## low quartz (silica), Cu at the Si position (Cu_Si), charge 0, spin 3/2, about C2 symmetry, nucleus: Si with 4 O at 1.61 Å, 5.84 Å from the atom with the most spin, mean of 2 alike
DD-PBE0 on HSE06 geometries results
remark: the isotropic part lacks core polarization
²⁹Si a_iso: -0.41 MHz
A_dip(²⁹Si) (A∥ = A_iso + 2A_dip): -0.14 MHz

## amorphous In-Ga-Zn-O (In:Ga:Zn = 1:3:2), O atom (bonded to 1 In, 1 Ga and 2 Zn; 3.05 Å from the defect) at interstitial H (charge -1; as H on metal; nearest metals Zn at 1.9 Å, In at 1.9 Å, Ga at 2.6 Å, In at 2.8 Å and Zn at 2.8 Å)
r²SCAN results
remark: not checked against measurements; a learned potential made the glass; usually not the lowest form at this charge; includes a lasting rearrangement of the glass; without the cell's charged background, about 0.2 eV higher per unit of positive charge; with the core hole its sign may differ
O 1s binding energy shift without final-state effects, relative to the O average in the defect-free film: 0.08 eV
change in the atom's initial-state O 1s binding energy on introducing the defect: 0.00 eV

## single Ru adatom on hydroxylated α-Al2O3(0001), with 15.3 bridging OH per nm², adsorption only, no surface reaction
GGA-PBEsol results
remark: the same calculation in r2SCAN+rVV10 missed its lab check; rests on an intact structure that is metastable against reacting with the surface
atomic binding energy to the surface, referenced to the atom in vacuum (positive if bound): 0.92 eV

## amorphous In-Ga-Zn-O (In:Ga:Zn = 4:1:1), O atom (bonded to 3 In; 3.76 Å from the defect) at interstitial H (charge -1; as H on metal; nearest metals Zn at 1.7 Å, Ga at 1.7 Å, Zn at 2.3 Å, Zn at 2.7 Å and Ga at 3.1 Å)
LAK on r²SCAN geometries results
remark: such values missed their lab check; a learned potential made the glass; usually not the lowest form at this charge
¹⁷O quadrupolar coupling constant C_Q: 3.78 MHz